Computed values

According to r2SCAN meta-GGA, the neutral Vac_N defect in CsMoN2 in Pbcm, orthorhombic has a total magnetic moment difference (cell with one vacancy minus perfect cell) of 0.00 μ_B.
According to r2SCAN+rVV10, the CuGeP3Si (11-1) surface in Cm, monoclinic has a surface energy of 1.00 J/m^2.
Experimentally, SiO2 (amorphous) has an ionisation energy of 9.4 eV. At the r2SCAN meta-GGA level, the (101) surface of α-cristobalite SiO2 in P41212 shows an ionization potential of 8.11 eV.
At the r2SCAN meta-GGA level, the HfN2Ta (210) surface in P4/mmm, tetragonal shows a surface energy of 1.80 J/m^2.